Simulation summary

[GGA-PBE] ScGaO3 (space group C2/m), [100] axis strained uniaxially by -1%: theoretical smallest direct gap = 3.559 eV
[GGA-PBE] MgGaSe2I (space group P2/m): theoretical smallest direct gap = 0.598 eV
[HSE03] TiS2, sheet, on the lattice of TiSe2: theoretical smallest direct gap = 1.114 eV
[GGA-PBE] rhombohedral bismuth ferrite, P = 10 GPa: theoretical smallest direct gap = 0.773 eV
[r²SCAN+rVV10] TiHf2S6 (space group P-3m1): theoretical smallest direct gap = 0.621 eV
[GW (G0W0 from PBE)] PbBr4 (space group P-43m): theoretical smallest direct gap = 1.505 eV
[HSE06@PBE] Hg3Zn5S8 (space group P3m1), (0001)-plane biaxial strain: +2%: theoretical smallest direct gap = 1.445 eV
[mBJ] Na2ZnO2 (space group P21/c): theoretical smallest direct gap = 3.792 eV